{"compound": "gaseous phosphorus trichloride (PCl3)", "system": "Cl atom (bonded to P; one of 3 alike), isolated molecule", "method": "all-electron r2SCAN ΔSCF on r2SCAN+rVV10 geometries", "Cl 2p3/2 core-electron binding energy shift (ΔCEBE) relative to Cl bound to H in an isolated HCl molecule [eV]": -0.97}
{"compound": "Mg_2/NiSi(010), bare surface, Pnma with b < a and b < c", "system": "most stable configuration found, no reaction with the surface", "method": "RPBE", "remark": "the same calculation in r2SCAN+rVV10 missed its lab check; the thin slab distorts; the surface is metastable, as it has a lower form", "energy gain per atom on clustering of isolated adatoms (positive if clustering is favorable) [eV]": -0.02, "E_detach (one atom to an isolated adatom) [eV]": -0.05, "energy per atom relative to the bulk metal [eV]": -0.64, "average binding energy per atom of the supported cluster, free-atom reference (positive = bound) [eV]": 1.98}